{"compound": "ordered Cd₀.₈₇₅Hg₀.₁₂₅Se₀.₇₅Te₀.₂₅", "space_group": "Amm2, #38", "system": "neutral Se vacancy defect (site 4 of 4), 32 atoms per supercell, pure elements as reference", "method": "PET-OMAD-S (machine-learned potential)", "formation enthalpy [eV]": 2.60}
{"compound": "C15 TaV₂", "space_group": "Fd-3m, #227", "system": "neutral vanadium vacancy defect, in the vanadium-rich limit, using a cell of 24 atoms", "method": "DFT (PBEsol)", "formation enthalpy [eV]": 2.74}
{"compound": "Nb₆AsP₅", "space_group": "C2, #5", "system": "neutral P vacancy defect (site 2 of 3), 36 atoms per supercell, pure elements as reference", "method": "r2SCAN meta-GGA", "remark": "doubtful: it includes the strain energy of another functional's geometry", "formation enthalpy [eV]": 4.36}
{"compound": "ordered GaTe₀.₅Se₀.₅", "space_group": "P3m1, #156", "system": "neutral Se vacancy defect (site 2 of 2), 32 atoms per supercell, pure elements as reference", "method": "PBE+D3(BJ)", "remark": "doubtful", "formation enthalpy [eV]": 3.10}
{"compound": "CsMnSb", "space_group": "P4/nmm, #129", "system": "neutral native Mn interstitial, 24 atoms per supercell, pure elements as reference", "method": "DFT (PBEsol)", "formation enthalpy [eV]": 1.84}
{"compound": "Zr₂AlN", "space_group": "P6₃/mmc, #194", "system": "neutral N vacancy defect, 32 atoms per supercell, pure elements as reference", "method": "r2SCAN meta-GGA", "remark": "doubtful: it includes the strain energy of another functional's geometry", "formation enthalpy [eV]": 4.84}
{"compound": "CoSb₃ skutterudite", "system": "neutral Sb vacancy defect, in the antimony-rich limit, using a cell of 32 atoms", "method": "r2SCAN meta-GGA", "formation enthalpy [eV]": 2.94}
{"compound": "ScGaAl₂P₄", "space_group": "P4/mmm, #123", "system": "neutral P vacancy defect (next to 4 Al, 1 Ga and 1 Sc), referenced to the elemental phases, 32 atoms per supercell, biaxial ε_∥ = +3% in (001)", "method": "MACE-MPA-0 (machine-learned potential)", "formation enthalpy [eV]": 0.66}
{"compound": "ZnAl6SiN8", "space_group": "Pm", "system": "neutral Al vacancy (site 1 of 4), 32-atom cell, from the pure elements", "method": "revPBE", "remark": "doubtful: it includes the strain energy of another functional's geometry", "formation enthalpy [eV]": 8.58}
{"compound": "ordered BeHf₀.₂₅Ti₀.₇₅Si", "space_group": "P2/m, #10", "system": "neutral Ti vacancy defect (site 3 of 3), 24 atoms per supercell, pure elements as reference", "method": "PW91", "remark": "doubtful: it includes the strain energy of another functional's geometry", "formation enthalpy [eV]": 3.51}
{"compound": "SrSe2", "space_group": "I4/mcm", "system": "neutral Se vacancy, 24-atom cell, Se-rich", "method": "DFT-LDA", "formation enthalpy [eV]": 0.97}
{"compound": "2H-ZnS", "system": "neutral Li at an interstitial site, in the sulfur-rich limit, using a cell of 36 atoms", "method": "DFT (PBE)", "formation enthalpy [eV]": 1.00}